Calculated properties

Task: estimate the PET-OMAD-S+D3(BJ) (machine-learned potential) result for Cl6CsKTe (space group No. 216).
Answer: average volume per atom 27.8 Å^3/atom

Task: estimate the r²SCAN result for C2N4Nb4TaV (space group No. 8).
Answer: N(E) within ~0.4 eV of EF 0.467 states/eV per atom and ΔH_mix relative to Nb2VCN2 (Amm2) and Nb2TaCN2 (Amm2) 0.278 meV atom⁻¹

Q: What does BLYP give for the (11-20) surface of Sn5C4Ge (space group R3m) (7.5 Å film)?
A: The IP is 4.33 eV.

Task: estimate the PBE result for the (001) surface of GeNi2Si (space group No. 11) (17.3 Å thick).
Answer: mean nearest-neighbour distance 2.313 Å, geometric slab thickness excluding atomic radii 16.22 Å and shortest interatomic contact 2.270 Å

Q: What does r²SCAN give for the (100) surface of Ge3IrLa (space group No. 107) (6.7 Å thick)?
A: The electron work function is 4.08 eV.

Q: What does rSCAN give for a sheet of PbGeSe2 (remark: doubtful)?
A: The IP is 5.10 eV.

Task: estimate the LDA result for AlInGa4N6 (space group Cm) (remark: doubtful: it includes the strain energy of another functional's geometry).
Answer: ΔH_mix relative to InGa2N3 (Cmc21) and AlGa2N3 (Cmc21) 15.47 meV atom⁻¹

Task: estimate the PBEsol result for the (001) surface of rock-salt BrRb (space group No. 225) (13.6 Å thick).
Answer: IP 5.87 eV